{"compound": "InGaTe3 (indium gallium telluride)", "space_group": "Cc", "method": "hybrid DFT (HSE06)", "volume [Å³/atom]": 34.6}
{"compound": "CuAgB2C8N8", "space_group": "F-43m", "method": "DFT (PBEsol)", "bulk modulus [GPa]": 57}
{"compound": "LaYCu2Si2", "space_group": "P-3m1", "system": "(11-20) surface, 6.2 Å film", "method": "DFT (r2SCAN)", "remark": "doubtful: the cells may differ in a second way, such as a distortion that only some of them made, so their differences needn't come from the stated change", "density of states within about 0.2 eV of the Fermi level [states/eV per atom]": 0.733}
{"compound": "In3Ga4Sb7 (indium gallium antimonide)", "space_group": "P1", "system": "Sb_i^0, 28-atom cell, μi = μi(pure element)", "method": "DFT (PBEsol)", "remark": "doubtful", "formation energy [eV]": 2.50}
{"compound": "intermetallic Y2ScAg", "space_group": "P4/mmm", "system": "Ta_Sc, substituted fraction x = 1/8", "method": "DFT (PBEsol)", "density of states within about 0.4 eV of the Fermi level [states/eV per atom]": 1.281}
{"compound": "(110)-oriented intermetallic HfCoNiIn surface", "space_group": "F-43m", "system": "4.4 Å slab", "method": "DFT (r2SCAN)", "magnetic moment [μB/atom]": 0.14}
{"compound": "CuMn4GaSe8 (copper manganese gallium selenide)", "space_group": "I-4m2", "system": "V_Se^0 (next to 1 Ga and 3 Mn), 28-atom supercell", "method": "DFT (r2SCAN)", "density of states within about 0.4 eV of the Fermi level [states/eV per atom]": 0.351, "spin polarisation near the Fermi level [%]": 97.79, "net spin moment of the cell [μB]": 32, "largest spin moment on one atom [μB]": 4.139}
{"compound": "intermetallic Ti3Nb2Ru5", "space_group": "P2/m", "method": "DFT (r2SCAN)", "shortest distance between two atoms [Å]": 2.641}